First-principles data

formula, symmetry, case, theory, remark, result
cubic SiSn, Fm3̄m, "(001) in-plane biaxial strain of +1.5%, no out-of-plane cell relaxation", GFN1-xTB (tight binding), -, strain-induced change in total energy 7.893 meV per atom; average in-plane stress (tensile positive) 4.047 GPa
monoclinic RuNiSi₂, P2₁, -2% uniaxial deformation along [001], DFT-PBEsol, -, strain-induced change in total energy 4.168 meV per atom; longitudinal stress in uniaxial tension (+) or compression (−) -5.560 GPa
K2BaMgP2O8, P-3m1, "-1.5% biaxial strain in the (0001) plane, other dimensions held", PET-OMat-S+D3(BJ) (machine-learned potential), -, strain-induced change in total energy 4.510 meV per atom; average in-plane stress (tensile positive) -3.752 GPa
β-quartz SiO₂, -, "(101̄0) in-plane biaxial strain of +1.6%, no out-of-plane cell relaxation", Tersoff (force field), -, strain-induced change in total energy 5.806 meV per atom; average in-plane stress (tensile positive) 3.964 GPa
B1 PbS, -, +2% uniaxial deformation along [110], PET-OMAD-S (machine-learned potential), -, strain-induced change in total energy 1.397 meV per atom; longitudinal stress in uniaxial tension (+) or compression (−) 0.872 GPa
rhombohedral MgCdZn₃O₅, R3m, (101̄0) in-plane biaxial strain of +3%, SevenNet-l3i5+D3(BJ) (machine-learned potential), -, strain-induced change in total energy 12.04 meV per atom; average in-plane stress (tensile positive) 4.996 GPa
β-Si₃N₄, -, (0001) in-plane biaxial strain of -1.2%, MACE-MPA-0+D3(BJ) (machine-learned potential), -, strain-induced change in total energy 5.172 meV per atom; average in-plane stress (tensile positive) -6.684 GPa
monoclinic ZnWO₄, P2/c, "uniaxially strained by +1.5% along [100], zero transverse strain", MACE-MPA-0 (machine-learned potential), -, strain-induced change in total energy 1.559 meV per atom; longitudinal stress in uniaxial tension (+) or compression (−) 2.818 GPa
CdTiN2, R-3m, +0.8% biaxial strain in the (0001) plane, PET-OMat-S (machine-learned potential), -, strain-induced change in total energy 1.962 meV per atom; average in-plane stress (tensile positive) 3.363 GPa
orthorhombic SrSnO₃, Imma, "(001) in-plane biaxial strain of +1.5%, no out-of-plane cell relaxation", DFT-PBE, -, strain-induced change in total energy 5.526 meV per atom; average in-plane stress (tensile positive) 4.391 GPa
trigonal W₂MoS₆, P3m1, (0001) in-plane biaxial strain of +3%, GFN1-xTB (tight binding), doubtful: it relaxed to a cell whose proportions differ from the given one's by over 8%, strain-induced change in total energy 20.39 meV per atom; average in-plane stress (tensile positive) 6.079 GPa
monoclinic Fe₂PtPdNi₈, P2/m, "(001) in-plane biaxial strain of +3%, no out-of-plane cell relaxation", PET-OMat-S (machine-learned potential), -, strain-induced change in total energy 26.29 meV per atom; average in-plane stress (tensile positive) 11.24 GPa